Simulation summary

| crystal | symmetry | functional | remark | energy of mixing from RhP2 and IrP2 in the P21/c structure [meV/atom] |
|---|---|---|---|---|
| monoclinic RhIrP4 | Pc, no. 7 | LC-ωPBE | doubtful: it includes the strain energy of another functional's geometry | -0.303 |